Task: estimate the ωB97X-D3(BJ) result for gaseous RuClBr2 (name: dibromochlororuthenium).
Answer: vibrational zero-point energy 0.077 eV

Task: estimate the r²SCAN+rVV10 result for the reaction HfCp(OMe)3 → Hf(C5H5)(OMe)2* + OMe* (HfCp(OMe)3 = (cyclopentadienyl)trimethoxohafnium) at a full inhibitor layer of acetic acid (bound by AcOH → C2H3O2* + ½ H2; 7.4 per nm²), less one molecule per cell, on clean (110) surface of tungsten (1.48 nm² supercell) (remark: not checked against measurements; from a constrained structure, not a true saddle; the inhibitors move aside, over an unknown barrier).
Answer: transition-state energy referenced to the reactants at infinite separation 3.04 eV, energy barrier with respect to the adsorbed state 3.47 eV and shift of the transition-state energy by the inhibitor, inhibited less uninhibited surface, each at its best site 6.34 eV

Task: estimate the PBE0-D3(BJ)//ωB97X-D3(BJ) result for the gas-phase ion-pair formation e⁻ + SeH(vinyl) → SeH⁻ + C2H3⁺ + e⁻ (remark: not checked against measurements).
Answer: thermochemical threshold E_th(0 K) 9.71 eV

Q: What does ωB97M-V//ωB97X-D3(BJ) give for the gas-phase dissociation SiMe3(NEtMe)⁺ → SiMe3⁺ + NEtMe (remark: not checked against measurements)?
A: The energy change on dissociation at 0 K is 2.71 eV.

Task: estimate the DFT (r2SCAN) result for an O atom (bonded to 1 In and 2 Ga; 3.92 Å from the defect) at an O vacancy holding one H (charge -1; as H on metal; the missing O was bonded to 2 In and 1 Zn; nearest metals In at 1.6 Å, In at 2.1 Å, In at 2.2 Å, Zn at 2.6 Å and Zn at 3.1 Å) in amorphous oxide with a metal composition of In:Ga:Zn = 3:1:1 (remark: not checked against measurements; a learned potential made the glass; it may ionize in a larger cell; metals trap two of the electrons, and in HSE06 such forms are almost never as stable as charge +1; without the cell's charged background, about 0.2 eV higher per unit of positive charge; with the core hole its sign may differ).
Answer: ΔE_B(O 1s, initial state) with respect to the pristine-film O average -0.41 eV and change in the atom's initial-state O 1s binding energy on introducing the defect -0.14 eV

Task: estimate the r²SCAN+rVV10 result for anatase-phase TiO2 ((100) epilayer, biaxial strain +0.5%, SG Imma) (remark: not checked against measurements).
Answer: deformation energy vs. the unstressed lattice 1.7 meV per formula unit and mean in-plane stress σ_∥ (tension positive) 1.5 GPa

Q: What does LAK on r²SCAN geometries give for an O atom (bonded to 1 In, 1 Ga and 1 Zn; 3.53 Å from the defect) at interstitial H (charge +1; as a hydroxyl; nearest metals In at 2.5 Å, Zn at 2.5 Å, Zn at 2.5 Å, Ga at 2.7 Å and Ga at 3.0 Å) in amorphous oxide with a metal composition of In:Ga:Zn = 3:1:2 (remark: such values missed their lab check; a learned potential made the glass)?
A: The electric quadrupole coupling constant C_Q of the O-17 nucleus is 4.02 MHz.

Task: estimate the ωB97X-D3(BJ) result for gaseous Sb(NMe2)2⁺ (singlet, cation of: bis(dimethylamido)antimony).
Answer: vibrational zero-point energy 4.534 eV

Task: estimate the DFT (r2SCAN) result for an In atom (bonded to 5 O and 1 H; to 6 O without the defect; 2.28 Å from the defect) at an O vacancy holding two H (charge +2; as one H on metal and a hydroxyl; the missing O was bonded to 3 In and 1 Zn; nearest metals Zn at 1.9 Å, In at 2.0 Å, In at 2.3 Å, In at 2.9 Å and Zn at 3.7 Å) in amorphous oxide with a metal composition of In:Ga:Zn = 1:1:2 (remark: not checked against measurements; a learned potential made the glass; without the cell's charged background, about 0.2 eV higher per unit of positive charge; with the core hole its sign may differ).
Answer: ΔE_B(In 1s, initial state) with respect to the pristine-film In average 0.89 eV and change in the atom's initial-state In 1s binding energy on introducing the defect 0.65 eV

Task: estimate the a collision-limit estimate on ωB97M-V//PBE0-D3(BJ) result for the gas-phase reaction AlCl2(OH) → AlCl2 + OH (remark: not checked against measurements).
Answer: log10(k∞,max/s⁻¹) at 200 °C -40.9, log10(k∞,max/s⁻¹) at 300 °C -30.7 and log10(k∞,max/s⁻¹) at 400 °C -23.6

Q: What does r²SCAN+rVV10 give for ZrO2:Ce (Pca2₁, Ce on 6.25% of cation sites) ((001) layer strained biaxially by -3%, random alloy modelled by a single Zr30Ce2O64 SQS, no domain walls, long axis as 1 and polarization direction as 3, fluorite taken as the nonpolar reference) (remark: not checked against measurements; functionals disagree widely)?
A: The e33 is -0.74 C m⁻².

Task: estimate the transition-state theory on PBE0-D3(BJ)//ωB97M-V result for the gas-phase reaction GeH3(iPr) → GeH4 + propene (remark: not checked against measurements).
Answer: base-10 logarithm of the high-pressure limiting rate constant (in s⁻¹) at 200 °C -28.8, base-10 logarithm of the high-pressure limiting rate constant (in s⁻¹) at 300 °C -21.3 and base-10 logarithm of the high-pressure limiting rate constant (in s⁻¹) at 400 °C -16.1

Task: estimate the r²SCAN+rVV10 result for the reaction B-C + HF → B-F + H-C of one molecule with one B-C bond in amorphous SiBCN with 8% H (modelled as Si28B24N54C8H10) (at one 1.57 Å bond picked as typical, with the attacked B bonded to 2 N and 1 C, and the leaving C to 2 B and 2 Si at angles of 108°, 113° and 114° to the bond) (remark: this method missed its lab check on reaction energies; the glass is a bond-switching model; this glass's gap and easiest reactions may be those of defects; the molecule splits at another bond first).
Answer: reaction Gibbs energy at 25 °C and 1 bar partial pressure of each gas -0.49 eV, reaction Gibbs energy at 400 °C and 1 bar partial pressure of each gas 0.10 eV and reaction Gibbs energy at 900 °C and 1 bar partial pressure of each gas 0.88 eV

Q: What does B2GP-PLYP-D3(BJ)//ωB97X-D3(BJ) give for the gas-phase dissociative ionization e⁻ + SiH(OEt)2 → Si(OEt)2 + H⁺ + 2 e⁻ (remark: not checked against measurements)?
A: The thermochemical threshold E_th(0 K) is 15.28 eV.

Q: What does transition-state theory on PBEsol with r²SCAN+rVV10's prefactor give for Ir/Cu(110) (single adatom, 3% biaxial compression) (remark: not checked against measurements; the adatom is metastable, as it's lower once it enters or rearranges the surface; the adatom is partly embedded, or the surface buckles under it)?
A: The jump rate per path in the next-easiest direction after the easiest at 25 °C is 8.7e-36 s⁻¹, the jump rate per path in the next-easiest direction after the easiest at 100 °C is 3.4e-26 s⁻¹, the jump rate per path in the next-easiest direction after the easiest at 250 °C is 3e-15 s⁻¹ and the jump rate per path in the next-easiest direction after the easiest at 400 °C is 3.5e-09 s⁻¹.

Task: estimate the transition-state theory with Eckart tunneling on ωB97M-V//ωB97X-D3(BJ) result for the gas-phase silylation MoH2Cp2 + SiH4 → MoH(SiH3)Cp2 + H2 (remark: not checked against measurements).
Answer: log10 P_rxn (per collision, T = 100 °C, high-pressure limit) -33.5, log10 P_rxn (per collision, T = 200 °C, high-pressure limit) -27.5, log10 P_rxn (per collision, T = 300 °C, high-pressure limit) -23.5 and log10 P_rxn (per collision, T = 400 °C, high-pressure limit) -20.6

Q: What does a collision-limit estimate on PBE0-D3(BJ) with Lindemann falloff give for the gas-phase reaction Si(CH3)3(N(C(CH3)(NCH(CH3)2))(CH(CH3)2)) → Si(CH3)3(N(C(CH3)(N))(CH(CH3)2)) + CH3CHCH3 (remark: not checked against measurements)?
A: The log10 of the upper limit to the rate constant in s⁻¹ at 300 °C in 100 Pa of N2 is -6.4.

Q: What does r²SCAN+rVV10 give for an isolated slab with 5 metal-atom layers built from bulk antipolar Pbca HfO2 in the (010) orientation (pristine surface, indexed using lattice parameters 10.0, 5.2 and 5.0 Å) (remark: not checked against measurements)?
A: The ⟨M–O⟩ bond length of 2-coordinated surface O atoms is 1.95 Å, the average Bader charge of surface O_2c is -1.21 e, the ⟨M–O⟩ bond length of 3-coordinated surface O atoms is 2.08 Å, the average Bader charge of surface O_3c is -1.32 e, the ⟨M–O⟩ bond length of 4-coordinated surface O atoms is 2.25 Å and the average Bader charge of surface O_4c is -1.38 e.

Q: What does LAK give for B2 AgLa (structure optimized with r2SCAN) (remark: the lattice has imaginary phonons at 295 K in one or more functionals)?
A: The ballistic conductance per unit area across the (001) plane is 0.596 ×10¹⁵ S/m², the ballistic conductance per unit area across the (110) plane is 0.640 ×10¹⁵ S/m² and the ballistic conductance per unit area across the (111) plane is 0.669 ×10¹⁵ S/m².

Q: What does DFT-PBEsol give for interstitial H in a stack of amorphous HfO2 sandwiched between Ti3AlC(001) electrodes (distance to the outermost electrode plane 0.9 Å, interface 1, sheet density 7.2×10¹³ cm⁻²) (remark: one site in one model; the oxide holds a little charge at the Fermi level; only its sign was checked against measurements)?
A: The ΔSBH for electrons (positive = increase in effective work function) is 0.03 eV.

Q: What does CCSD(T)//ωB97X-D3(BJ) give for the gas-phase dissociative ionization e⁻ + AsEt3 → AsEt2 + C2H5⁺ + 2 e⁻ (remark: not checked against measurements)?
A: The thermochemical threshold E_th(0 K) is 10.75 eV.

Task: estimate the PBE0-D3(BJ)//ωB97X-D3(BJ) result for the gas-phase dissociation GeMe(NH2) → GeMe + NH2 (remark: not checked against measurements).
Answer: BDE at 0 K 3.69 eV

Task: estimate the ωB97M(2)//PBE0-D3(BJ) result for the gas-phase reaction AlH2(CF3) → AlH + CHF3 (remark: not checked against measurements).
Answer: reaction enthalpy at 298 K 89.3 kJ mol⁻¹

Q: What does scalar-relativistic Hartree-Fock give for an isolated neutral Co–Ni atom pair (most stable electronic state found within the spin-unrestricted approach) (remark: unlike r2SCAN's)?
A: The net number of unpaired spins at a separation of 1.3 Å is 5, the net number of unpaired spins at a separation of 1.4 Å is 5, the net number of unpaired spins at a separation of 1.5 Å is 5, the net number of unpaired spins at a separation of 1.6 Å is 5, the net number of unpaired spins at a separation of 1.8 Å is 5 and the net number of unpaired spins at a separation of 2 Å is 5.